Calculated properties

PBEsol ΔSCF on r2SCAN+rVV10 geometries run on hydroxylated α-Al2O3(0001) (15.3 bridging OH/nm²), C atom (in a molecule with no bond to the surface; bonded to 3 H and C; one of 8 alike) of intact adsorbed Hf(NEt2)4, adsorption density 0.73 nm⁻² (remark: its lab check passed, but had no case like this) finished: C 1s binding energy (referenced to the vacuum level of the adsorbate-free surface, calibrated to one measured line) = 289.18 eV
r2SCAN ΔSCF on r2SCAN+rVV10 geometries run on trimethylsilylated α-cristobalite SiO2(101) (2.4 OSiMe3/nm², 2.4 OH/nm²), surface C atom (bonded to 3 H, and to S of the adsorbate; 1.2 Å below the adsorbate-free surface's top heavy atom) beside reacted atomic S (turned into CH3S (with CH3 from the slab, on Si)), adsorption density 0.61 nm⁻² (remark: its lab check passed, but had no case like this; one of several forms of this termination; other products may be lower) finished: C 1s binding energy (referenced to the vacuum level of the adsorbate-free surface, calibrated to one measured line) = 289.93 eV
HSE06 ΔSCF on r2SCAN+rVV10 geometries run on hydroxyl-covered m-HfO2(-111) with terminal OH at 2.3/nm², bridging OH at 2.3/nm² and H2O at 2.3/nm², C atom (in C9H21O3Ti; bonded to H, O and 2 C; one of 3 alike) of the adsorbed product of the step O-H* + Ti(OiPr)4 → O-Ti(OiPr)3* + iPrOH, adsorption density 0.76 nm⁻² (remark: its lab check passed, but had no case like this; the product may have lower forms) finished: C 1s binding energy (referenced to the vacuum level of the adsorbate-free surface, calibrated to one measured line) = 291.11 eV